r2SCAN+rVV10 predicts that Ag16Sn7IrTe16Se8 (Pm, No. 6) has a modulus of elasticity in shear of 11 GPa and an elastic modulus of 30 GPa.

DFT-r2SCAN gives Dy2Co2I (P63/mmc) a modulus of elasticity in shear of 31 GPa and an elastic modulus of 80 GPa.

r2SCAN+rVV10 predicts that CdHCl3 (P21/m, No. 11) has a modulus of elasticity in shear of 9 GPa and an elastic modulus of 23 GPa.

r2SCAN+rVV10 predicts that ScPtIn (P-62m, No. 189) has a modulus of elasticity in shear of 41 GPa and an elastic modulus of 111 GPa.

DFT-r2SCAN gives La3Zn3Si2 (Cmcm, No. 63) a modulus of elasticity in shear of 39 GPa and an elastic modulus of 97 GPa.

DFT-r2SCAN gives La2NiPt (Amm2, No. 38) a modulus of elasticity in shear of 19 GPa and an elastic modulus of 52 GPa.

DFT-r2SCAN gives Ag6ZnAl (P-6m2, No. 187) a modulus of elasticity in shear of 25 GPa and an elastic modulus of 69 GPa.

r2SCAN+rVV10 gives Zr2GeTe (P63/mmc, No. 194) a modulus of elasticity in shear of 59 GPa and an elastic modulus of 149 GPa.